- NbZrSrBaO₆ in F-43m, cubic, +1.6% biaxial (110) strain at constant perpendicular cell length: PET-OMat-S (machine-learned potential) energy relative to the unstrained structure 7.934 meV per atom, mean in-plane stress σ∥ (positive = tensile) 5.291 GPa
- cubic perovskite TaNaO₃, +3% biaxial (001) strain at constant perpendicular cell length: SevenNet-0 (machine-learned potential) energy relative to the unstrained structure 32.80 meV per atom, mean in-plane stress σ∥ (positive = tensile) 13.00 GPa
- eta-Sn₄Au in Ccce, orthorhombic, -3.6% biaxial (100) strain at constant perpendicular cell length: PET-MAD-S 1.6 (machine-learned potential) energy relative to the unstrained structure 28.04 meV per atom, mean in-plane stress σ∥ (positive = tensile) -5.319 GPa
- GeSi₂O₆ in C222, orthorhombic, uniaxial [100] strain of +2%, laterally clamped: rigid-ion Morse (force field) energy relative to the unstrained structure 3.437 meV per atom, uniaxial tensile stress (negative in compression) 3.673 GPa
- GeBi₂Sb₂Te₇ in P3m1, trigonal, +1.5% biaxial (0001) strain at constant perpendicular cell length: rev-vdW-DF2 energy relative to the unstrained structure 4.022 meV per atom, mean in-plane stress σ∥ (positive = tensile) 1.318 GPa
- rock-salt AgCl in Fm-3m, cubic, sheared by +1.5% between the [001] and [110] axes: DFT (PBEsol) energy relative to the unstrained structure 0.057 meV per atom, shear stress σs 0.071 GPa
- Ti₂Se₃S, atomically thin sheet, strained +4.5% along both in-plane axes: PET-MAD-S 1.6+D3(BJ) (machine-learned potential) energy relative to the unstrained structure 38.26 meV per atom, avg. in-plane σ2D (tension > 0) 3.631 N/m
- Ge₃Si₃N₈ in Imm2, orthorhombic, biaxially strained by -2.25% in the (001) plane: DFT (PBEsol) (remark: doubtful) energy relative to the unstrained structure 15.95 meV per atom
- PbSiGe2 in P3m1, +1.6% biaxial strain in the (0001) plane, other dimensions held: PET-OMAD-S (machine-learned potential) energy relative to the unstrained structure 5.042 meV per atom, mean in-plane stress σ∥ (positive = tensile) 1.844 GPa
- Hg₃Li in P6₃/mmc, hexagonal, biaxially strained by +3.6% in the (0001) plane: DFT (PBEsol) (remark: doubtful) energy relative to the unstrained structure 6.383 meV per atom
- layered perovskite MnK₂F₄, -1.5% [110] uniaxial strain: SevenNet-l3i5+D3(BJ) (machine-learned potential) energy relative to the unstrained structure 0.534 meV per atom, uniaxial tensile stress (negative in compression) -0.678 GPa
- InAg in C2/m, monoclinic, biaxially strained by -1.5% in the (001) plane: r2SCAN+SOC (remark: doubtful) energy relative to the unstrained structure 2.920 meV per atom
- cubic ZnTe, uniaxial [110] strain of +3%, laterally clamped: PBE+D3(BJ) energy relative to the unstrained structure 5.404 meV per atom, uniaxial tensile stress (negative in compression) 2.354 GPa
- Al₄GaAs₅ in R3m, rhombohedral, +1.2% [0001] uniaxial strain: GFN1-xTB (tight binding) energy relative to the unstrained structure 0.955 meV per atom, uniaxial tensile stress (negative in compression) 1.146 GPa
- SnSi3C4 in P-43m, -3.6% uniaxial strain along [111]: DFT (PBEsol) energy relative to the unstrained structure 20.84 meV per atom, uniaxial tensile stress (negative in compression) -16.00 GPa
- beta-Ge3N4 in P63/m, -1.2% biaxial strain in the (0001) plane: WC energy relative to the unstrained structure 4.241 meV per atom, mean in-plane stress σ∥ (positive = tensile) -4.524 GPa
- WMoSSe3 in P3m1, +1.6% uniaxial strain along [11-20]: GFN1-xTB (tight binding) energy relative to the unstrained structure 2.201 meV per atom, uniaxial tensile stress (negative in compression) 2.307 GPa
- WSiGe in P3212, -1.5% uniaxial strain along [0001]: DFT (r2SCAN) energy relative to the unstrained structure 3.251 meV per atom, uniaxial tensile stress (negative in compression) -5.002 GPa
- Mo₄S₃Se₄Te in Pm, monoclinic, -1% [010] uniaxial strain: PBE+D3(BJ) energy relative to the unstrained structure 1.221 meV per atom, uniaxial tensile stress (negative in compression) -1.913 GPa
- InScY₆N₈ in P2/m, monoclinic, +1% biaxial (001) strain at constant perpendicular cell length: PET-OMat-S (machine-learned potential) energy relative to the unstrained structure 3.395 meV per atom, mean in-plane stress σ∥ (positive = tensile) 3.767 GPa
- Pb₃S₂Se in P-3m1, trigonal, uniaxial [11-20] strain of +1.5%, laterally clamped: DFT (PBEsol) energy relative to the unstrained structure 1.681 meV per atom, uniaxial tensile stress (negative in compression) 1.402 GPa
- ZnMgO₂ in P4/mmm, tetragonal, biaxially strained by +2% in the (001) plane: DFT (PBE) energy relative to the unstrained structure 5.502 meV per atom, mean in-plane stress σ∥ (positive = tensile) 4.422 GPa
- TiZr₄HfN₆ in Cm, monoclinic, biaxially strained by -2.4% in the (100) plane: MACE-MPA-0 (machine-learned potential) energy relative to the unstrained structure 20.23 meV per atom, mean in-plane stress σ∥ (positive = tensile) -12.11 GPa
- anatase TiO2 in I41/amd, +3% biaxial strain in the (001) plane, other dimensions held: DFT (PBEsol) energy relative to the unstrained structure 29.38 meV per atom, mean in-plane stress σ∥ (positive = tensile) 12.78 GPa